Relaxed structures from a DFT study of the aqueous cleavage of the Si-O bond of Si(OH)3-OH by water; 2 further explicit waters

They can include metastable forms and fragments. Learned potentials proposed many of the starting structures.

The reactants' complex (10 H, 7 O and 1 Si atoms, singlet), relaxed in B3LYP-D4 in a continuum of water:
18
pbc="F F F"
O 2.428 -2.219 0.281
Si 1.259 -1.112 0
O 1.342 -0.648 -1.56
O 1.409 0.129 1.044
O -0.181 -1.839 0.35
O -2.312 -0.185 1.116
O -0.103 1.575 -2.057
O -0.63 1.888 0.632
H 3.333 -2.035 -0.011
H 0.813 0.155 -1.821
H 0.748 0.863 0.975
H -0.49 -2.554 -0.228
H -1.618 -0.849 0.908
H -2.542 -0.342 2.044
H -0.383 1.806 -1.139
H -0.927 1.397 -2.535
H -1.355 1.259 0.883
H -0.793 2.71 1.119

The products' complex (10 H, 7 O and 1 Si atoms, singlet), relaxed in B3LYP-D4 in a continuum of water:
18
pbc="F F F"
O 2.467 -1.092 2.127
Si 1.333 -0.654 1.033
O -0.147 -0.672 1.74
O 1.696 0.849 0.492
O -1.956 0.101 -0.177
O -0.765 -1.875 -1.699
O -0.367 2.298 -0.634
O 1.45 -1.789 -0.135
H 2.699 -0.462 2.825
H -0.91 -0.418 1.167
H 0.982 1.395 0.086
H -1.55 0.972 -0.4
H -2.906 0.259 -0.068
H -1.3 -1.167 -1.269
H -0.615 -1.564 -2.605
H -0.576 3.123 -0.167
H 0.681 -1.867 -0.759
H -0.216 2.562 -1.557

An intermediate (10 H, 7 O and 1 Si atoms, singlet), relaxed in B3LYP-D4 in a continuum of water:
18
pbc="F F F"
O 0.061 -1.383 -1.542
Si -0.024 -1.316 0.143
O 0.797 -2.297 1.244
O -1.369 -2.44 0.141
O -1.014 -0.063 0.823
O -0.897 2.334 0.249
O 1.36 -0.205 0.143
O 1.297 2.173 -0.942
H 0.771 -0.84 -1.914
H 0.286 -3.082 1.489
H -1.958 -2.342 -0.62
H -1.926 -0.353 0.983
H -0.966 1.298 0.54
H -0.804 2.876 1.052
H 1.209 2.113 -1.906
H 1.763 -0.09 1.014
H 0.006 2.392 -0.289
H 1.406 1.225 -0.608
